| Formula | Symmetry | System | Functional | Remark | Result |
|---|---|---|---|---|---|
| non-polar orthorhombic (Pbcn) Hf0.75Zr0.25O2 with Mg on 6.25% of the cation sites and compensating vacancies on 3.12% of the O sites | - | stress-free, one quasi-random Hf23Zr7Mg2O62 cell | HSE06 on r2SCAN+rVV10 geometries | not checked against measurements | highest filled level relative to the polar Pca21 phase's (aligned at the anions) -0.29 eV; lowest empty level relative to the polar Pca21 phase's (aligned at the anions) -0.15 eV |
| (101) surface of α-cristobalite SiO2 with 4.9 Q³ silanols/nm² | - | band of the rock of CH3 bonded to N (mixed with the antisymmetric deformation of CH3 bonded to N; the highest in wavenumber of 3 such; 3 modes per cell) at the reacting site after the step Zn-O-H* + Hf(NMe2)4 → Zn-O-Hf(NMe2)3* + HNMe2 (earlier: ZnMe2 binds at O-H and loses Me as CH4, then H2O replaces the grafted group's Me with OH, releasing CH4), 1.6 nm² surface cell | PBEsol | not checked against measurements; the product may have lower forms | infrared intensity (per cell, field normal to the surface) 24 km/mol |
| amorphous In2O3 | - | In atom (bonded to 5 O at 2.08 to 2.36 Å), defect-free, quenched sample 7 | r2SCAN with semicore states | such values missed their lab check, which had only other elements; a learned potential made the glass | quadrupole coupling C_Q of ¹¹⁵In 263 MHz |
| tantalum(III) nitride | P-62m | Ar interstitial (Ar(i)), most favorable position, Ar surrounded by 4 Ta and 6 N atoms | r2SCAN | - | Bader charge of Ar -0.24 e; Bader volume of Ar 11.0 Å³ |
| metathesis reaction InF3 + Ga(CH3)3 → In(CH3)F2 + Ga(CH3)2F in the gas phase | - | - | ωB97X-D3(BJ) | - | In-C distance (new bond in the first product) 2.11 Å; In-C Mayer bond order (new bond in the first product) 1.10; Hirshfeld charge on the In in the first product 0.81 e; Ga-F distance (new bond in the second product) 1.78 Å; Ga-F Mayer bond order (new bond in the second product) 0.93; Hirshfeld charge on the Ga in the second product 0.59 e |
| amorphous mixed oxide of indium, gallium and zinc in the atomic proportions 3:1:1 | - | Zn atom (with a share of the trapped electrons; neighbours O at 1.89, 1.98 and 2.27 Å; nearest metal Ga at 2.33 Å; 1.76 Å from the defect) at an O vacancy with one H 3.9 Å away (charge -1; as H on metal; the missing O was bonded to 2 In and 1 Zn; the metals nearest to the vacant site are Ga at 1.1 Å, Zn at 1.8 Å, Zn at 2.0 Å, In at 3.3 Å and Zn at 3.4 Å) | r2SCAN ΔSCF | not checked against measurements; a learned potential made the glass; it may ionize in a larger cell; metals trap two of the electrons, and in HSE06 such forms are almost never as stable as charge +1; without the cell's charged background, about 0.2 eV higher per unit of positive charge | core-level Zn 2p binding-energy shift (relative to its element's mean in the defect-free film) -0.07 eV |
| gaseous SiH2MeCl | - | name: chloro(methyl)silane | binary-encounter-Bethe (BEB) theory on G0W0 levels//ωB97X-D3(BJ) | not checked against measurements | electron energy at the peak of the ionization cross section 67 eV |
| clean monoclinic ZrO2(-111) surface | - | surface O atom (bonded to 3 Zr, and to Ti of the adsorbate; 0.4 Å below the adsorbate-free surface's top heavy atom) beside intact adsorbed Ti(NMe2)4, adsorbed at a surface density of 0.75 × 10¹⁴ per cm² | HSE06 ΔSCF on r2SCAN+rVV10 geometries | its lab check passed, but had no case like this | core-level O 1s binding energy (from the vacuum level of the adsorbate-free surface, calibrated to one measured line) 534.92 eV; core-level O 1s binding-energy shift (relative to the substrate's own line) -0.26 eV |
| V-doped SiGe (F-43m, 7.3×10²⁰ cm⁻³, 3.12% of Si sites substituted) | - | non-SOC calculation, ordered alloy host at its undoped r2SCAN lattice constants, periodic neutral impurity array | LAK on r2SCAN geometries | not checked against measurements | mean energy of the majority-spin V d level in the conduction band (above the valence band edge) 1.48 eV; bottom of the majority-spin V d level in the conduction band (above the valence band edge) 1.20 eV; top of the majority-spin V d level in the conduction band (above the valence band edge) 1.88 eV; filling of the majority-spin V d level in the conduction band 0.0 %; share on V of the majority-spin V d level in the conduction band 51 % |
| near-interface Si2O≡Si• center with added H in HfSiO4/Si(001) | - | 0.6 Å deep in Si, interface 2, bottom Si(001)/HfSiO4 interface | HISS | one site in one model; a lower structure may be missing; the same calculation in HSE06 missed its lab check | passivation reaction energy (negative if exothermic) exchanging atoms with H2 molecules (Fermi level at mid-gap of Si) -1.32 eV |
| amorphous GeS2 | - | one N2 molecule, at one cell's bottleneck, centred 2.48 Å from the nearest atom of the undisturbed glass, closest contact N to S 2.76 Å | PBE0-D3(BJ) on r2SCAN+rVV10 geometries | not checked against measurements; a learned potential made the glass; one of the path's saddles is unconfirmed, so the barrier may be too low | barrier to permeation (highest point of the easiest path through the glass, relative to the free gas) 0.50 eV; barrier to diffusion (highest point of the easiest path through the glass, relative to the lowest site) 0.72 eV |
| isolated Bi adatom on the clean (010) surface of NiSi (space group Pnma, shortest axis b) | - | - | transition-state theory on RPBE with r2SCAN+rVV10's prefactor | the same calculation in r2SCAN+rVV10 missed its lab check on barriers; probably depends on the cell's size; the thin slab distorts; the surface is metastable, as it has a lower form | rate per path of hopping in the easiest direction (25 °C) 130000 s⁻¹; rate per path of hopping in the easiest direction (100 °C) 3.3e+06 s⁻¹; rate per path of hopping in the easiest direction (250 °C) 1.3e+08 s⁻¹; rate per path of hopping in the easiest direction (400 °C) 1e+09 s⁻¹ |
| amorphous indium zinc oxide with an atomic In:Zn ratio of 1:5 | - | O atom (bonded to 2 In and 2 Zn; 2.79 Å from the defect) at an O vacancy holding two H (charge +2; as one H on metal and a hydroxyl; the missing O was bonded to 2 In and 2 Zn; nearest metals Zn at 1.8 Å, In at 2.4 Å, In at 2.4 Å, Zn at 2.8 Å and Zn at 3.6 Å) | r2SCAN | not checked against measurements; a learned potential made the glass; without the cell's charged background, about 0.2 eV higher per unit of positive charge; with the core hole its sign may differ | initial-state O 1s binding-energy shift (relative to its element's mean in the defect-free film) -0.14 eV; initial-state O 1s binding-energy shift (relative to the same atom without the defect) 0.03 eV |
| bare α-Al2O3(0001) | - | surface Al atom (bonded to 3 O, and to F of the adsorbate; 0.4 Å above the adsorbate-free surface's top heavy atom) beside reacted SF4 (split into F3S (on O) and F (on Al)), coverage 0.73 per nm² | r2SCAN on r2SCAN+rVV10 geometries | other products may be lower | Bader charge of Al (ground state) 2.49 e; Bader charge of Al (with the core hole, counting its charge) 3.01 e |
| Si DB (N_3 back-bonds) with added S near the SiO2/Si3N4 interface | - | 6.8 Å from interface 1 on the amorphous Si3N4 side | HISS | one site in one model; the site was built around H, so may be tight; a lower structure may be missing; the passivant doesn't stay bonded at the defect; the defect moves or rebonds away from this site; its rebonding leaves an atom further out short of a bond; not checked against measurements | binding energy (positive if bound) relative to a free S atom (Fermi level at the VBM of amorphous Si3N4) 3.60 eV |
| WF6 adsorbed on GaN(10-10) with one NH2 on each top Ga and one H on each top N | - | molecularly adsorbed at 1.01 per nm² | r2SCAN+rVV10 | a bond of the surface opens | deformation energy of the surface 2.83 eV; deformation energy of the adsorbate 3.36 eV; interaction energy of the deformed adsorbate and surface -7.79 eV; nonlocal dispersion term of the adsorption energy -0.41 eV |
| gas-phase reaction BCl(CH3)2 + HCl → BCl2CH3 + CH4 | - | - | ωB97X-D3(BJ) | - | reaction entropy at 298 K and 1 bar -12.6 J/(mol K); zero-point contribution to the reaction enthalpy 7.1 kJ/mol |
| common salt | Fm-3m | (210) cleavage, stepped cleavage surface, 5.60 Å × 12.52 Å surface cell | PBEsol on rescaled r2SCAN geometries | not checked against measurements | relaxed work of separation (both faces together, for the lowest structure found in r2SCAN) 0.498 J/m² |
| aluminium nitride | - | Ag substitutional on Al (Ag(Al)), total spin moment of 2 μB in the 0 charge state and 1 μB in the -1 charge state | r2SCAN | - | mass-weighted displacement ΔQ between the charge states (0/-1) 1.07 amu^½ Å; largest displacement of an atom between the charge states (0/-1) 0.07 Å |
| the aqueous cleavage of the Si-Si bond of SiH2(SiH3)-SiH3 (a cluster model of silicon) by F⁻ | - | 2 further explicit waters, etchant at 1 mol/L, associative path | ωB97M-V/C-PCM//B3LYP-D4 | this method missed its lab check | Gibbs energy of the reactant complex relative to the separated reactants (25 °C) 30.9 kJ/mol; Gibbs energy of the first transition state relative to the separated reactants (Si-F forms, 25 °C) 45.9 kJ/mol; Gibbs energy of the first intermediate relative to the separated reactants (adduct, 25 °C) 36.4 kJ/mol; Gibbs energy of the second intermediate relative to the separated reactants (with the bond broken and a new group on the center, 25 °C) 68.2 kJ/mol; Gibbs energy of the third transition state relative to the separated reactants (Si-O forms and H transfer, 25 °C) 73.7 kJ/mol; Gibbs energy of the product complex relative to the separated reactants (25 °C) -41.7 kJ/mol |
| amorphous gallium zinc oxide with an atomic Ga:Zn ratio of 2:1 | - | H atom (of a hydroxyl; nearest O at 1.002 and 1.71 Å; its O has Ga at 1.89 Å (which has 4 O), Zn at 2.03 Å (4 O), Zn at 2.35 Å (3 O)) at interstitial H (charge -1; as a hydroxyl; nearest metals Ga at 2.5 Å, Zn at 2.5 Å, Zn at 2.5 Å, Zn at 2.6 Å and Ga at 2.7 Å) | LAK on r2SCAN geometries | such values missed their lab check, which had only other elements; a learned potential made the glass; metals trap two of the electrons; includes a lasting rearrangement of the glass | quadrupole coupling C_Q of ²H 0.187 MHz; field-gradient asymmetry η 0.06 |
| nickel disilicide | Fm-3m | CaF2 prototype, tensile axis ∥ [110], all other σ_ij = 0 | r2SCAN | past the first instability in r2SCAN | lowest phonon frequency (over a small supercell's wavevectors without the translations, negative if imaginary, at 17.5% tensile strain) -2.48 THz; lowest phonon frequency (over a small supercell's wavevectors without the translations, negative if imaginary, at 20% tensile strain) -4.13 THz |
| HfSiO4 | I41/amd | Si on Hf's site next to interstitial H, charge +2, spin 1/2, about C1 symmetry | DD-PBE0 on HSE06 geometries | - | net spin on all the H atoms 0.00 electrons; net spin on all the Hf atoms -0.01 electrons; net spin on all the O atoms 1.03 electrons; net spin on all the Si atoms -0.01 electrons |
| wurtzite ZnO | P63mc | Ru on Zn's site, net spin 5 μB at charge +1 and 4 μB at charge 0 | HSE06 | such values missed their lab check | emission width at 0 K (hole capture at charge 0) 0.43 eV |
| the aqueous cleavage of the Ge-O bond of Ge(OH)3-OSiH3 (a cluster model of SiGe's oxide) by water | - | 4 further explicit waters, in pure water, associative path | ωB97M-V/SMD//B3LYP-D4 | this method missed its lab check | Gibbs energy of the reactant complex relative to the separated reactants (25 °C) 16.3 kJ/mol; Gibbs energy of the first intermediate relative to the separated reactants (adduct, 25 °C) 30.6 kJ/mol; Gibbs energy of the second intermediate relative to the separated reactants (adduct, 25 °C) 52.9 kJ/mol; Gibbs energy of the third intermediate relative to the separated reactants (adduct, 25 °C) 45.2 kJ/mol; Gibbs energy of the product complex relative to the separated reactants (25 °C) 25.6 kJ/mol |
| gaseous RhCl(CO)2 | - | name: dicarbonylchlororhodium | binary-encounter-Bethe (BEB) theory on G0W0 levels//ωB97X-D3(BJ) | not checked against measurements | total electron-impact ionization cross section at 10 eV 0.0756 Å²; total electron-impact ionization cross section at 12 eV 0.809 Å²; total electron-impact ionization cross section at 15 eV 2.54 Å²; total electron-impact ionization cross section at 20 eV 5.40 Å²; total electron-impact ionization cross section at 30 eV 9.97 Å²; total electron-impact ionization cross section at 50 eV 13.9 Å² |
| a-Ga2O3 | - | O atom (bonded to 3 Ga; 2.80 Å from the defect) at interstitial H (charge -1; as a hydroxyl; nearest metals Ga at 2.4 Å, Ga at 2.4 Å, Ga at 2.5 Å, Ga at 3.0 Å and Ga at 3.2 Å) | r2SCAN | not checked against measurements; a learned potential made the glass; metals trap two of the electrons; without the cell's charged background, about 0.2 eV higher per unit of positive charge; with the core hole its sign may differ | initial-state O 1s binding-energy shift (relative to its element's mean in the defect-free film) 0.07 eV; initial-state O 1s binding-energy shift (relative to the same atom without the defect) -0.07 eV |
| Σ9 (221)/[1-10] symmetric tilt grain boundary in face-centred cubic Ir | - | elongated perpendicular to the interface at 0 K, in-plane lattice constrained, 76-site bicrystal, least width 5.4 Å, interfaces separated by 13 Å, 450 eV cutoff | r2SCAN | - | mean lateral stress (at the highest normal stress, tension positive) 15.2 GPa; shear stress on the boundary plane (at the highest normal stress) 0.1 GPa |
| fcc Cu bicrystal with substitutional Ag at its Σ5 (310)[001] symmetric tilt boundary | - | boundary area 0.20 nm² per silver atom, laterally clamped tension normal to the boundary at 0 K, bicrystal with 40 sites, least width 3.6 Å, boundary spacing 12 Å, clean bicrystal length as gauge length, tension counted positive | RPBE | - | normal stress (at 0% strain) -1.1 GPa; normal stress (at 3% strain) 2.9 GPa; normal stress (at 6% strain) 6.2 GPa; normal stress (at 9% strain) 8.6 GPa; normal stress (at 12% strain) 10.8 GPa; normal stress (at 15% strain) 12.3 GPa |
| dissociation of Nb(CH3)3Cl2* into Nb(CH3)2Cl2* and CH3* on the Si-terminated NbSi2(10-12) slab precovered by N(CH3)2 at 3.3 per nm² | - | supercell area of 1.53 nm² | harmonic transition-state theory on optB88-vdW//rev-vdW-DF2 | the same calculation in rev-vdW-DF2 missed its lab check on clean surfaces' barriers; the layer rearranges into a higher form than its reference, and a lower one may exist; the search may have missed a lower arrangement of the layer; may be too fast, as any rise to the separated fragments isn't counted | log10 of the forward rate constant in s⁻¹ (200 °C) 10.9; log10 of the forward rate constant in s⁻¹ (300 °C) 11.3; log10 of the forward rate constant in s⁻¹ (400 °C) 11.6; log10 of the reaction probability per collision from the gas (300 °C, if the layer doesn't block it) -4.5 |
| pristine anatase TiO2(101) | - | surface Ti atom (bonded to 5 O, and to S of the adsorbate; 0.8 Å below the adsorbate-free surface's top heavy atom) beside intact adsorbed BuSH, adsorbed at a surface density of 0.86 × 10¹⁴ per cm² | HSE06 ΔSCF on r2SCAN+rVV10 geometries | its lab check passed, but had no case like this; its calibration, in a metal, may not carry over; less sure for a transition metal in a compound | core-level Ti 2p3/2 binding energy (from the vacuum level of the adsorbate-free surface, calibrated to one measured line) 463.49 eV |
| SiH3SiHSiH3 adsorbed on Ru/Si-terminated CsCl-type RuSi(110) precovered with 7.2 Cl per nm² | - | 0.97 nm² cell | rev-vdW-DF2 | the surface itself rearranges; the layer rearranges into a higher form than its reference, and a lower one may exist; an adsorbate has partly split; an adsorbed state may be short-lived | shortest bond from adsorbate Si to surface Si 2.38 Å; shortest bond from adsorbate Si to surface Ru 2.40 Å; shortest bond from adsorbate H to surface Ru 1.68 Å; longest Si-H bond length within the adsorbate 1.80 Å; longest Si-Si bond length within the adsorbate 2.74 Å |